## bare anatase TiO2(101), reaction Hf(NMe2)3* → Hf(NMe2)2* + NMe2* (further dissociation; following Hf(NMe2)4 → Hf(NMe2)3* + NMe2*; the grafted Hf is bonded to three O of the surface), 1.16 nm² cell
transition-state theory on RPBE//r2SCAN+rVV10 results
remark: not checked against measurements
log10[k(100 °C)/s⁻¹]: -16.1
log10[k(200 °C)/s⁻¹]: -10.0
log10[k(300 °C)/s⁻¹]: -6.0
log10[k(400 °C)/s⁻¹]: -3.2